Task: estimate the r²SCAN result for an O atom (bonded to 1 Ga and 2 Zn at 1.80 to 1.90 Å) in amorphous multicomponent oxide with In, Ga and Zn cations in a mole ratio of 1:3:6 (defect-free, quenched sample 3) (remark: such values missed their lab check; a learned potential made the glass).
Answer: ¹⁷O quadrupole coupling C_Q (eQV_zz/h) 3.99 MHz and η_Q 0.61

Task: estimate the CCSD(T)//ωB97X-D3(BJ) result for O⁺ fragment ion production via e⁻ + NO3 → NO2 + O⁺ + 2e⁻ in the gas phase (parent molecule: the neutral radical of the nitrato ligand) (remark: not checked against measurements).
Answer: 0 K thermochemical threshold energy 15.47 eV

Task: estimate the transition-state theory on r²SCAN+rVV10 result for tetrakis(dimethylamido)zirconium adsorbed on a full inhibitor layer of aniline (bound by aniline → C6H6N* + ½ H2; 2.0 per nm²) on bare W(110) (1.48 nm² cell, gas at 10 Pa) (remark: not checked against measurements; its electronic state is in doubt; with estimated vibrations).
Answer: log10(equilibrium coverage) of the molecularly adsorbed species at 250 °C, as a fraction of sites and with reactions neglected -6.1

Task: estimate the HSE06 on r²SCAN geometries result for the (110) antiphase boundary in cubic gallium(III) antimonide (F-43m) (under 3% compressive strain along the plane's normal, counting the work against that constant stress, repeated every 30 Å) (remark: not checked against measurements).
Answer: calculated band gap reduction 0.150 eV, VBM shift relative to the perfect crystal 0.131 eV, CBM shift relative to the perfect crystal -0.019 eV and calculated bandgap of the fault-free crystal 0.754 eV

Task: estimate the r²SCAN with semicore states result for a Zn atom (bonded to 3 O at 1.84 to 1.90 Å) in amorphous InGaZnO4 of low density (5.24 g/cm³) (defect-free, quenched sample 4) (remark: such values missed their lab check; a learned potential made the glass).
Answer: C_Q(⁶⁷Zn) 56.1 MHz

Q: What does scalar-relativistic r²SCAN give for a two-atom system of uncharged Mg and Tl in free space (lowest electronic state found, relative to the separate atoms) (remark: not checked against measurements)?
A: The interaction energy at a separation of 0.25 Å is 9197.2 eV, the interaction energy at a separation of 0.3 Å is 5909.2 eV, the interaction energy at a separation of 0.35 Å is 3991.8 eV, the interaction energy at a separation of 0.4 Å is 2796.2 eV, the interaction energy at a separation of 0.45 Å is 2003.3 eV and the interaction energy at a separation of 0.5 Å is 1458.3 eV.

Task: estimate the rev-vdW-DF2 result for substitutional Mg at a lattice site 2.3 Å below the stepped Mo(321) surface (remark: this method missed its lab check on pure metals).
Answer: reaction energy ΔE for host + Mg(s) → Mg-substituted host + Mo(s) 0.87 eV and E_seg (vs. equivalent site 4.0 Å deep, negative when this site is preferred) 0.09 eV

Task: estimate the r²SCAN result for cuprostibite (dicopper antimonide) (remark: not checked against measurements).
Answer: G/A (ballistic) across (001) 0.564 ×10¹⁵ S/m², G/A (ballistic) across (100) 0.690 ×10¹⁵ S/m², G/A (ballistic) across (110) 0.677 ×10¹⁵ S/m², G/A (ballistic) across (101) 0.646 ×10¹⁵ S/m², G/A (ballistic) across (111) 0.652 ×10¹⁵ S/m² and ballistic conductance per area, mean over all planes 0.642 ×10¹⁵ S/m²

Q: What does r²SCAN give for a Cl dopant on an O site (ClO) in α-tellurium(IV) oxide?
A: The net atomic charge of Cl from Bader analysis, defect charge state +1 is -0.55 e and the net atomic charge of Cl from Bader analysis, defect charge state -1 is -0.61 e.

Task: estimate the rev-vdW-DF2 result for atomic Hf on the Hf/N-terminated HfN(100) surface (1.03 nm² cell) (remark: not checked against measurements; lies above a mixture of thinner and denser layers in rev-vdW-DF2; the program warned about an electronic state).
Answer: mean energy of formation per adsorbate from Hf(s) at 10.7 per nm² 0.16 eV

Q: What does RPBE on rescaled PBEsol geometries give for the close-packed steps (A and B in turn) on the (0001) surface of Co (P63/mmc) (unreconstructed, one layer high, from the vicinal (01-18) surface with terraces 8.5 Å wide, mean of two alternating steps) (remark: the same calculation in r2SCAN+rVV10 missed its lab check)?
A: The step formation energy E_step per unit cell along the step is 389 meV and the step energy per unit length is 154.5 meV/Å.

Task: estimate the r²SCAN+rVV10 result for the reaction O-H* + Ru(tmm)(CO)3 → O-Ru(CO)3(tmm·H)* (Ru(tmm)(CO)3 = tricarbonyl(trimethylenemethane)ruthenium) on Cu2O(100) surface bearing 5.6 bridging OH groups per nm², representing the native oxide of copper (1.43 nm² cell).
Answer: product-state length of the newly formed H–C bond 1.09 Å and product-state length of the newly formed Ru–O bond 2.14 Å

Task: estimate the HSE06 result for N-doped amorphous In-Zn-O (one N_O, In:Zn = 1:2) (at an O site originally bonded to Zn at 1.88 Å, In at 2.03 Å, In at 2.05 Å) (remark: a learned potential made the glass; not checked against measurements, and a related check on crystals missed; one site in one model).
Answer: O-vacancy filling reaction energy vs. ½N2 (q_empty = 0, q_filled = -1, E_F at CBM, favorable below zero) 1.05 eV and O-vacancy filling reaction energy vs. ½N2 (q_empty = +2, q_filled = -1, E_F at CBM, favorable below zero) 0.00 eV

Task: estimate the r²SCAN result for B solute atom at the Σ3 (111) symmetric tilt grain boundary about [1-10] in fcc Rh (one solute atom per 0.75 nm²) (remark: only its sign was checked against measurements; the host has moments that may be an artifact).
Answer: solute-induced change in the work of separation per solute atom in the Rice-Wang model, lowest-energy site on either fracture surface (negative = embrittling) -0.33 eV and W_sep(segregated) − W_sep(clean), solute at the lowest-energy site on either fracture surface -0.07 J/m2

Task: estimate the CCSD(T)//ωB97X-D3(BJ) result for the dissociative attachment of a free electron to SF3Cl (gas phase, products SF3⁻ and Cl) (remark: not checked against measurements).
Answer: 0 K thermochemical threshold energy -0.63 eV

Q: What does ωB97M-V//r²SCAN+rVV10 give for the reaction GeH4(g) + H* → GeH3* + H2(g) (exchange with a surface group; the two bonds swap partners) at a surface Si atom on H/Si(001)-(2×1) with ε∥ = −3.0% (2.22 nm² cell) (remark: not checked against measurements; a lower path may exist)?
A: The transition-state energy relative to the adsorbed state is 2.97 eV, the E_TS − E(separated reactants) is 2.73 eV, the reverse barrier from the adsorbed products is 3.05 eV and the maximum uphill energy along the full pathway through desorption, from any state to any later one is 2.97 eV.